bare (110) face of molybdenum, reaction Ru(tmm)(CO)3 → Ru(tmm)(CO)2* + CO* (Ru(tmm)(CO)3 = tricarbonyl(trimethylenemethane)ruthenium) at a full inhibitor layer of acetic acid (bound by AcOH → C2H3O* + O* + ½ H2; 3.9 per nm²), less one molecule per cell,, 1.54 nm² surface unit cell; rev-vdW-DF2//r²SCAN+rVV10 (remark: not checked against measurements; from a constrained structure, not a true saddle; the inhibitors move aside, over an unknown barrier; the top may be a constrained point on the way into the layer); transition-state energy referenced to the reactants at infinite separation 1.01 eV; transition-state energy difference between the inhibited and uninhibited surfaces (inhibited − uninhibited, each at its best site) 5.76 eV
surface reaction AlClI2_ads → AlI2_ads + Cl_ads on CoAl(110), Al/Co termination; RPBE//rev-vdW-DF2; transition-state energy relative to the gas-phase reactant -1.02 eV
amorphous InGaZnO4 of low density (5.24 g/cm³), O atom (bonded to 3 In; 3.56 Å from the defect) at an O vacancy (charge +2; the missing O was bonded to 1 In, 1 Ga and 2 Zn; nearest metals In at 2.3 Å, Zn at 2.4 Å, Zn at 2.5 Å, Ga at 2.8 Å and Zn at 3.4 Å); LAK on r²SCAN geometries (remark: such values missed their lab check; a learned potential made the glass); ¹⁷O quadrupolar coupling constant C_Q 6.07 MHz
cerium-doped ZrO2 in the polar Pca2_1 phase, Ce on 6.25% of cation sites, (111) film biaxially strained by -3%, one Zr30Ce2O64 SQS, P reversal in 32 f.u., lowest path found, path unconstrained; HSE06 on r²SCAN+rVV10 geometries; calculated bandgap (at the transition state) 4.02 eV
Si (space group Fd-3m), interstitial W at the Lomer edge dislocation, Burgers vector 1/2⟨110⟩, line along ⟨110⟩, glide plane (001), core structure: 5/7 ring, one defect per 15.4 Å of line; r²SCAN (remark: this method missed its lab check; the crystal between the cell's cores is strongly sheared); Eb to the dislocation (Eb > 0 attractive), EF − E_VBM = 0.21 eV 1.06 eV; Eb to the dislocation (Eb > 0 attractive), EF − E_VBM = 0.54 eV 1.06 eV
N on O's site in amorphous In-Ga-Zn oxide (In:Ga:Zn = 1:2:1), at an O site originally bonded to Ga at 1.84 Å, Zn at 1.92 Å, In at 2.10 Å, Fermi level at the conduction band minimum, against ½N2 and ½O2; HISS (remark: a learned potential made the glass; not checked against measurements, and a related check on crystals missed; one site in one model); defect formation energy E^f[X^q] for q = +1 6.73 eV
isolated neutral Cs–La diatomic system, lowest state identified, spin-unrestricted SCF; scalar-relativistic r²SCAN; S² expectation value at an internuclear distance of 0.35 Å 1.01; S² expectation value at an internuclear distance of 0.4 Å 0.83; S² expectation value at an internuclear distance of 0.45 Å 2.00; S² expectation value at an internuclear distance of 0.5 Å 0.00; S² expectation value at an internuclear distance of 0.6 Å 0.00; S² expectation value at an internuclear distance of 0.7 Å 1.00
H interstitial in amorphous In-Zn-O (In:Zn = 1:1); HISS (remark: a learned potential made the glass; the activation energy is too high, to judge by measurements); sample-to-sample standard deviation of the long-range migration barrier out of the deepest site, charge state +1 0.10 eV